compound  symmetry  system  functional  remark  result  measured
dipotassium monosulfide  No. 225  free carriers (electrons)  HSE06 + spin-orbit coupling  -  thermoelectric power at 300 K and a carrier density of 1e+18 cm⁻³ -366 uV/K; thermoelectric power at 300 K and a carrier density of 1e+19 cm⁻³ -180 uV/K; thermoelectric power at 300 K and a carrier density of 1e+20 cm⁻³ -52 uV/K  -
LiTcO4·3H2O  P63mc  -  r²SCAN and r²SCAN+rVV10  -  static dielectric constant 5  -
Rb3PS4  Pnma  at 300 K  r²SCAN+rVV10  -  intragranular κ_lat along the a axis (grain size 100 nm) 0.34 W/mK; b-axis lattice thermal conductivity of a single 100 nm grain 0.46 W/mK; c-axis lattice thermal conductivity of a single 100 nm grain 0.31 W/mK  -
ErAs  Fm-3m  electrons  HSE06 hybrid DFT  -  thermoelectric power at 300 K and a carrier density of 1e+18 cm⁻³ -6 uV/K; thermoelectric power at 300 K and a carrier density of 1e+19 cm⁻³ -6 uV/K; thermoelectric power at 300 K and a carrier density of 1e+20 cm⁻³ -7 uV/K; thermoelectric power at 300 K and a carrier density of 1e+21 cm⁻³ -13 uV/K  -
SrAl4Sb2O12  No. 87  temperature: 300 K  r2SCAN meta-GGA  -  frequency at 50% cumulative lattice thermal conductivity 72 cm-1; frequency at 90% cumulative lattice thermal conductivity 327 cm-1  -
Ho(SeO3)Cl  No. 62  temperature: 300 K  r2SCAN meta-GGA  -  median velocity of phonons carrying heat along the worst-conducting direction 1.5 km s⁻¹; median τph (heat carriers, lowest-κ direction) 9.4 ps  -
K2LiAlP2  No. 72  -  r2SCAN meta-GGA  -  energy above hull (E_hull) 0.0 meV per atom; crystal binding energy relative to isolated atoms 3.07 eV atom⁻¹; D_calc 2.09 g cm⁻³  -
hexalithium uranate  No. 166  hole transport  HSE06 + spin-orbit coupling  -  thermoelectric power at 900 K and a carrier density of 1e+18 cm⁻³ 786 uV/K; thermoelectric power at 900 K and a carrier density of 1e+19 cm⁻³ 588 uV/K; thermoelectric power at 900 K and a carrier density of 1e+20 cm⁻³ 391 uV/K; thermoelectric power at 900 K and a carrier density of 1e+21 cm⁻³ 201 uV/K  -
titanium trialuminide  No. 194  -  r2SCAN meta-GGA  -  a-axis plasma energy 4.5 eV; plasma frequency ωp along c 4.6 eV  -
cinnabar-type mercury(II) selenide  -  -  r²SCAN and r²SCAN+rVV10  -  no 3.049; nc 3.430  HgSe (F-43m): refractive index = 3.46 (at 589 nm)
BaZn2(PO4)2  No. 14  -  r2SCAN meta-GGA  -  phonon free energy Fph(50 K) 82 meV per atom; phonon free energy Fph(100 K) 80 meV per atom; phonon free energy Fph(200 K) 69 meV per atom; phonon free energy Fph(298 K) 51 meV per atom; phonon free energy Fph(600 K) -36 meV per atom; phonon free energy Fph(1000 K) -204 meV per atom  -
PtSnSe4  P2/m  holes  r²SCAN + spin-orbit coupling  The undoped crystal's own electrons and holes change the coefficient by 10 μV/K or more up to 10¹⁸ per cm³ at 600 K and up to 10¹⁹ at 900 K, and the second set's often at heavier doping and lower temperature too. Those values hang on the gap, and on giving electrons and holes the same relaxation time. r2SCAN usually makes a gap too narrow. HSE06 gives these bands a gap of 0.86 eV  maximum power factor divided by relaxation time at 300 K 5.0 ×10¹⁰ W/(m K² s); maximum power factor divided by relaxation time at 600 K 13 ×10¹⁰ W/(m K² s); maximum power factor divided by relaxation time at 900 K 22 ×10¹⁰ W/(m K² s)  -
BaVO3Cl  Pnma  -  r2SCAN meta-GGA  without LO-TO splitting  highest phonon wavenumber at q = 0 (without LO–TO splitting) 1003 cm-1  -
Cs2KCrF6  Fm-3m  at 300 K  r²SCAN+U  -  median heat-carrier MFP 14 nm; median group speed of heat-conducting phonon modes 1.9 km s⁻¹; thermal-conductivity-weighted median phonon lifetime 6.1 ps  -
rock-salt scandium monoarsenide  -  -  r2SCAN meta-GGA  -  Drude plasma energy 2.6 eV; Fermi velocity vF (rms) 0.71 ×10⁶ m/s; logarithmic average phonon frequency ω_log 23 meV; coupling-weighted RMS phonon energy 26 meV; λ⟨ω²⟩ 72 meV²; median phonon energy weighted by α²F(ω)/ω 28 meV  -
Zn4B6O12S  I-43m  -  r2SCAN meta-GGA  -  Froehlich coupling parameter of the electron polaron 1.67; polaron binding energy for electrons 142 meV; conduction-band polaron mass 0.70 m0; effective LO phonon energy ħω_LO 83 meV  -